First-principles data

formula; space group; system; theory; remark; result
NiAl; Pm3̄m, No. 221; Sb diffusion by exchange with a vacancy, on Al's site, paired with a vacancy of Al; PBEsol on r2SCAN geometries; "not checked against measurements; an upper bound; activation energies built on it missed their lab check"; "migration barrier (in all three dimensions) 2.27 eV; top of the highest hop in which the guest moves (above the lowest guest-vacancy pair) 1.68 eV"
TiSi2; Cmcm; V migration by the interstitial mechanism, axes a < c < b; r²SCAN; not checked against measurements; "migration barrier (along [100]) 2.24 eV; migration barrier (within the (010) plane) 2.40 eV; upper bound on the migration barrier (in all three dimensions) 3.46 eV; solution energy at the highest saddle (against bulk V) 4.89 eV"
diffusion of the Co vacancy along the Σ11 (113)[1-10] symmetric tilt grain boundary in fluorite CoSi2; -; -; PBEsol; "not checked against measurements; may depend on the cell's width"; "migration barrier (along [33-2]) 3.33 eV; migration barrier in the easiest direction minus the bulk's -0.55 eV; migration barrier in the easiest direction minus the bulk's, plus the segregation energy -2.07 eV"
zinc-blende SiC; -; migration of the Sn_Si–V_Si pair, path: the lowest for long-range travel, charge +1; HSE06; not checked against measurements; "migration barrier 8.01 eV; migration volume (positive if pressure raises the barrier) 13.0 Å³; slope of the migration barrier with tensile biaxial strain in the (001) plane (minimum over orientations) -462 meV/%; slope of the migration barrier with tensile biaxial strain in the (001) plane (maximum over orientations) 30 meV/%; slope of the migration barrier with tensile strain under uniaxial stress along [110] (minimum over orientations) -256 meV/%; slope of the migration barrier with tensile strain under uniaxial stress along [110] (maximum over orientations) 21 meV/%"